| Formula | Case | Method | Remark | Rh 3d5/2 core-electron binding energy (CEBE) from E_F on a scale anchored to one measured line [eV] | Rh 3d5/2 relative binding energy (substrate line set to zero) [eV] | Rh 3d5/2 BE shift from the substrate line (initial-state part only) [eV] | Rh 3d5/2 final-state shift vs. the substrate line [eV] |
|---|---|---|---|---|---|---|---|
| pristine rhodium (111) substrate | surface Rh atom (bonded to H and 9 Rh; level with the adsorbate-free surface's top heavy atom; one of 4 alike) beside reacted PH3 (split into HP (on Rh) and 2 × H (on Rh)), coverage 1.01 per nm² | r2SCAN ΔSCF on r2SCAN+rVV10 geometries | its lab check passed, but had no case like this; other products may be lower | 306.82 | -0.40 | -0.45 | 0.05 |